{"compound": "Ag6SbPS6", "space_group": "R3", "method": "PBEsol", "average volume per atom [Å³ per atom]": 20.8}